{"compound": "amorphous Si2N2O with 1.7 NH2, 3.4 OH and 3.4 NH per nm²", "system": "recoil ejection of H from the surface, kick along the outward normal to the H atom, which has 1 H-N bond to the surface and is outermost, 1.18 nm² cell at 0 K, one trajectory after a recoil of 5.65 eV", "method": "r2SCAN molecular dynamics", "remark": "a learned potential made the glass", "rise of the H (at 1.74 fs) [Å]": 0.53, "rise of the H (at 4.13 fs) [Å]": 1.03, "rise of the H (at 8.95 fs) [Å]": 1.52, "rise of the H (at 16.71 fs) [Å]": 2.02, "rise of the H (at 24.72 fs) [Å]": 2.55, "rise of the H (at 31.74 fs) [Å]": 3.01}